Simulation summary

1T-TiS2 monolayer, free-standing, with adjacent upper-face and lower-face S vacancies at minimum separation and one Nb atom by RPBE on r2SCAN+rVV10 geometries (remark: not checked against measurements; the empty opening is metastable; assumes that the spin changes freely) -> through-sheet diffusion barrier from the deepest site 1.14 eV
AlH(CH3)Cl on η2-CuAl(001), Al/Cu termination, axes chosen so that b < c < a by detailed balance with unit sticking on optB88-vdW//rev-vdW-DF2 (remark: the same calculation in rev-vdW-DF2 missed its lab check on binding energies) -> common logarithm of the desorption rate coefficient k_des in s⁻¹ at 200 °C -3.9, common logarithm of the desorption rate coefficient k_des in s⁻¹ at 300 °C -0.2, common logarithm of the desorption rate coefficient k_des in s⁻¹ at 400 °C 2.4
rutile TiO2 with 1 In for Ti and 1 Cl for O in 16 formula units, lowest arrangement found, stress-free, space group Cm, the ideal rutile cell's axes a ≤ b by DFT (PBEsol) (remark: not checked against measurements; the rutile cell can't hold a distortion that may lower it; undoped rutile TiO2 comes out much too soft; includes local shifts around the defects) -> average Ti polar off-centering along a 0.010 Å, mean Ti polar displacement ⟨ub⟩ 0.038 Å, average Ti polar off-centering along c 0.000 Å
In2O3 in the amorphous phase, O atom (bonded to 3 In; 3.83 Å from the defect) at interstitial H (charge -1; as H on metal; nearest metals In at 1.9 Å, In at 2.0 Å, In at 2.9 Å, In at 3.3 Å and In at 3.4 Å) by r2SCAN meta-GGA (remark: such values missed their lab check; a learned potential made the glass; the structure isn't a minimum in HSE06; usually not the lowest form at this charge) -> ¹⁷O C_Q 3.50 MHz, asymmetry ηQ of the quadrupole coupling tensor 0.26
Au (space group Fm-3m), P on Au's site at the intrinsic stacking fault on (111), relative to its site in the bulk by r2SCAN (VASP) (remark: not checked against measurements; a lower structure may be missing) -> site energy ΔE in a hexagonal (ABA) stacking environment, 1.2 Å from the central plane of the planar defect -0.069 eV, relative energy of the site with local cubic stacking at a distance of 3.6 Å from the middle of the fault -0.043 eV, relative energy of the site with local cubic stacking at a distance of 6.0 Å from the middle of the fault -0.017 eV, relative energy of the site with local cubic stacking at a distance of 10.7 Å from the middle of the fault -0.002 eV
(0001) surface of LaF3, ligand transfer F* + AlCl2(CH3) → Cl* + AlFCl(CH3), which hands Cl to a top La atom (originally bonded to 9 F), 1.33 nm² cell by r2SCAN+rVV10 (remark: other bonds change too) -> zero-point correction to the activation barrier from the adsorbed state 0.00 eV, ΔZPE of the transition state relative to the separated reactants 0.04 eV, zero-point contribution to the reaction energy with reactants and products both at infinite separation 0.01 eV
gas-phase dissociative electron attachment e⁻ + MoCl3(OEt) → MoCl3⁻ + OEt by CCSD(T)//ωB97X-D3(BJ) (remark: not checked against measurements; a large triples correction; a structure keeps a stray imaginary mode) -> thermochemical onset at 0 K 0.90 eV
InGaZnO4 glass, one Ar atom, at one cell's lowest site, centred 2.09 Å from the nearest atom of the undisturbed glass, closest contact Ar to Zn 2.49 Å by PBE0-D3(BJ) on r2SCAN+rVV10 geometries (remark: not checked against measurements; a learned potential made the glass; bonds of the glass change) -> dissolution energy (referenced to the free gas, negative if favorable) 1.39 eV